Simulation summary

According to hybrid DFT (HSE06), tantalum at the zirconium position next to germanium at the zirconium position in monoclinic zirconium dioxide in P21/c, no. 14 (most stable configuration of each charge state) (remark: not checked against measurements) has a relaxation volume of the defect with charge -1, electron chemical potential at the VBM of 3.3 Å³, an Ω_rel for q = -1 with E_F at the conduction-band minimum of 3.8 Å³, a slope of defect formation energy vs. (001) biaxial tensile strain, charge state -1, Fermi level at VBM of -94 meV/% and a dE_f/dε (uniaxial stress ∥ [100], tensile ε > 0, q = -1, E_F = E_VBM) of -64 meV/%.
At the DFT (r2SCAN) level, V_O + F near the interface of o-Hf0.5Zr0.5O2(100) on amorphous SiO2 (at a depth of 5.7 Å in amorphous SiO2 from interface 1) (remark: one site in one model; one charge is only metastable; the same calculation in HSE06 missed its lab check) shows a defect charge transition energy (0/-1) above the valence band edge of orthorhombic Hf0.5Zr0.5O2 of 4.51 eV.
According to TASK, S_O near the a-SiO2/monolayer MoS2 interface (at a depth of 4.1 Å in amorphous SiO2 from interface 2, 2-fold coordinated by Si) (remark: one site in one model; shallow levels aren't counted) has a q (stable for all E_F in the 1L-MoS2 gap) of 0.00 e.
At the rev-vdW-DF2 level, the band of the Ge-S stretch of SH bonded to Ge (mixed with the Ge-S stretch of S bonded to Ge and Si; 2 modes per cell) at the reacting site after the step S-H* + SiMe3(NMe2) → S-SiMe3* + HNMe2 on Ge(100)-(2×1), with one SH and one H on each dimer, and every SH on the same side of the row (1.3 nm² cell) (remark: not checked against measurements; the product may have lower forms) shows an absolute IR intensity A per cell (E-field perpendicular to the surface) of 8.8 km/mol.
According to DFT (r2SCAN), the recoil ejection of Si from the surface of Si3N4 (amorphous, with F and NH, rearranged) (Si sitting 1.73 Å below the top atom, 4-fold coordinated to substrate N, kicked straight out along the normal, lateral cell area 1.16 nm², 0 K) (remark: a learned potential made the glass; on a coarse k-mesh that may miss the band edges) has a calculated slab band gap before the recoil of 4.46 eV.
At the DFT (r2SCAN) level, the cobalt–vacancy pair moving on the tantalum sublattice in theta-tantalum mononitride in P-6m2, no. 187 (path: the lowest for long-range travel within one plane) (remark: a rival form or path lies close; not checked against measurements) shows a ΔP_min, lowest principal value of the transition-state elastic dipole tensor less the orientational average of the ground-state one (P > 0 for expansion) of 2.1 eV, an intermediate principal component of the activation elastic dipole, saddle point minus orientation-averaged ground state (positive if it expands the crystal) of 4.5 eV and a largest principal value of the saddle-point elastic dipole tensor relative to the orientationally averaged ground-state dipole tensor (positive for lattice expansion) of 18.2 eV.
According to DFT (r2SCAN), Cr at the Σ3 (111)[1-10] symmetric tilt grain boundary in bcc Mo (one solute atom per 0.69 nm²) (remark: not checked against measurements) has a solute segregation energy at the fracture surface, lowest-energy site of both surfaces, relative to a substitutional site in bulk Mo (negative means attraction to the surface) of -0.54 eV.
According to BEEF-vdW on rescaled rev-vdW-DF2 geometries, a substitutional Sc impurity at a lattice site 1.2 Å beneath the (110) surface of Rh (remark: the same calculation in rev-vdW-DF2 missed its lab check on pure metals; reference state: run without spin, though it may be magnetic) has an energy of segregation from the corresponding site 5.2 Å deep to this site (negative if favorable) of -0.29 eV.
According to r2SCAN+rVV10, the reaction Hf(acnac)* + Cl* + Hacnac(g) → Hf(acnac)2* + HCl(g) (acnac = 4-iminopent-2-en-2-olate) at a top Hf atom (originally bonded to 4 O and 3 Cl) on chlorinated (-111)-oriented slab of monoclinic HfO2 with 9.2 × 10¹⁴ chlorine atoms per cm² (periodic surface cell, 1.31 nm² in area) (remark: not checked against measurements; includes the strain of a crowded layer; may include a rearrangement of the surface) has a reaction energy of the ligand uptake step of -0.28 eV.
At the PBEsol on rescaled r2SCAN geometries level, P trapped at a vacancy of C in TiC (titanium monocarbide) in Fm-3m, no. 225 (phosphorus with 6 Ti in its first coordination shell) (remark: not checked against measurements; the lowest interstitial has a host atom off its site, which may take a high barrier to reach; in the undisturbed crystal it would dissolve less, bind to vacancies more strongly and perhaps move faster) shows an E_b of interstitial P to the vacancy (no ZPE, E_b > 0 for attraction) of 3.54 eV and a P–vacancy binding energy (relative to interstitial P, positive for attraction, with r2SCAN ZPE correction) of 3.54 eV.
According to RPBE//rev-vdW-DF2, CH3 on Co/Si-terminated CoSi(100) with preadsorbed Cp (1.9 nm⁻²) (slab area 1.56 × 10⁻¹⁴ cm² per cell) (remark: the same calculation in rev-vdW-DF2 missed its lab check on clean surfaces; the clean surface's cell may differ in width) has an adsorption energy difference from the bare surface (positive if weaker) of 0.14 eV.
At the PW6B95-D3(BJ)//ωB97X-D3(BJ) level, the gas-phase ligand-exchange reaction VCl4 + BH3 → VHCl3 + BH2Cl (remark: not checked against measurements) shows an enthalpy change from reactants to products at 298 K of 32.7 kJ/mol.
At the r2SCAN on HSE06 geometries level, technetium at the tin position in tetragonal rutile stannic oxide (charge 0, spin 3/2, about D2h symmetry, nucleus: Sn with 6 O at 2.06 to 2.07 Å, 3.71 Å from the atom with the most spin, mean of 4 alike, the higher in isotropic coupling's size of 2 such) (remark: the isotropic part lacks core polarization) shows a ¹¹⁹Sn isotropic hyperfine parameter of -43.6 MHz and a ¹¹⁹Sn dipolar hyperfine coupling T (A∥ = a_iso + 2T) of -1.43 MHz.
According to ωB97M-V/SMD//B3LYP-D4 with no outer waters, the aqueous conversion of [ReO3(C2HO4)(H2O)2] (distorted octahedral, singlet, ligand bound by 1 carboxyl O, protonated at carboxyl O) to [ReO3(C2HO4)(H2O)] (octahedral, singlet, ligand bound by 2 carboxyl O, protonated at carboxyl O) (balanced by liquid water; ligand, in any protonation state: oxalate) (remark: not checked against measurements) has a standard Gibbs energy difference (products − reactants) at 25 °C of -15.3 kJ/mol.
According to PBEsol on r2SCAN geometries, antimony at the silicon position in Mo3Si (trimolybdenum silicide) in Pm-3n, no. 223 (remark: not checked against measurements) has a heat of solution of antimony (references: bulk Sb and bulk Si) of 1.97 eV.
At the r2SCAN+rVV10 level, single F atom on free-standing 1L h-BN with a single B vacancy rimmed by 3 substitutional O atoms (at the TS for diffusion through the layer) (remark: bonds of the sheet break open) shows a total spin magnetic moment of 1 Bohr magnetons.